Compound, Space group, System, Functional, Result, experimental value
Ce2N2Se, #164, "(0001) in-plane biaxial strain of -3%, no out-of-plane cell relaxation", DFT (r2SCAN), lowest optical phonon frequency at Γ (imaginary shown as negative) 124.4 1/cm, -
tetragonal zircon BiVO4, I41/amd, "+1.6% biaxial strain in the (001) plane, other dimensions held", DFT (r2SCAN), lowest optical phonon frequency at Γ (imaginary shown as negative) 15.99 1/cm; average electronic part of the relative permittivity 5.227; long-wavelength index of refraction (isotropic average) 2.286; birefringence (n_e − n_o) 0.332, "unstrained BiVO4 (phase not stated): refractive index 2.45 (at 670 nm, mean index)"